DFT results

palmierite-type Sr3V2O8, Ti-on-Sr substitution (10-fold site), site fraction 1/6 by HSE -> lattice constant a 5.622 angstrom, unit cell dimension c 19.48 angstrom, avg. dopant–NN distance (10 neighbors) 2.662 angstrom, atomic volume change ΔΩ/Ω0 -3.155 %
laitakarite (Bi4Se3) (R-3m, #166), Cr-on-Bi substitution (6-fold site), site fraction 1/16 by r2SCAN+D3(BJ) -> lattice constant a 4.206 angstrom, unit cell dimension c 41.03 angstrom, avg. dopant–NN distance (6 neighbors) 2.677 angstrom, atomic volume change ΔΩ/Ω0 -2.185 %
TiMoCu (P4/nmm, #129), Hf-on-Ti substitution, site fraction 1/8 by r²SCAN -> lattice constant a 3.150 angstrom, unit cell dimension c 8.881 angstrom, avg. dopant–NN distance (9 neighbors) 2.745 angstrom, atomic volume change ΔΩ/Ω0 1.474 %
TaV2MoO6 (P1), N substituting for O (site 2 of 2), 1 in 18 by r²SCAN (remark: doubtful) -> lattice constant a 5.107 angstrom, length of lattice vector b 5.111 angstrom, unit cell dimension c 5.679 angstrom, avg. dopant–NN distance (4 neighbors) 2.017 angstrom, atomic volume change ΔΩ/Ω0 -0.320 %
Y2InN (R-3m) by r²SCAN -> lattice constant a 3.534 angstrom, unit cell dimension c 23.46 angstrom
zincblende HgSe (F-43m, #216), W-on-Hg substitution, site fraction 1/16 by r²SCAN -> lattice constant a 6.199 angstrom, avg. dopant–NN distance (4 neighbors) 2.412 angstrom, atomic volume change ΔΩ/Ω0 0.754 %
Ba3MoO6 (C2/m, #12) by HSE -> lattice constant a 10.48 angstrom, length of lattice vector b 6.089 angstrom, unit cell dimension c 6.280 angstrom, crystallographic density Dx 5.992 g/cm3, mean nearest-neighbor separation 2.134 angstrom, lattice angle β of the conventional cell 123.3 degrees
ScRhSi3 (Cmmm, #65) by r²SCAN -> lattice constant a 3.928 angstrom, length of lattice vector b 21.52 angstrom, unit cell dimension c 3.907 angstrom, crystallographic density Dx 4.668 g/cm3, mean nearest-neighbor separation 2.437 angstrom, closest atom–atom distance 2.292 angstrom